DFT results

When rhombohedral Rh6Al6SiGe2 (R-3, No. 148) is calculated with PBEsol, the ΔE_f is -0.74 eV/atom.
We ran r²SCAN on Cl substituting for As in CdAs2 (I4122) (1 in 16) and found that its substitution energy E_sub is 0.59 eV.
When the (110) surface of MnSn4Te5 (I4) (6.9 Å film) is calculated with r²SCAN (remark: not the ground state), the E_vac − E_VBM is 4.45 eV.
When a (001)-oriented slab of Y6Ru5Ag (approximately 7 Å thick, {110} in cubic notation, with osmium replacing the outermost ruthenium) is calculated with PBEsol, the average nearest-neighbor distance is 2.872 Å, the z_max − z_min of the atomic positions is 5.065 Å and the nearest-neighbor distance between a substituted site and the rest of the film is 2.793 Å.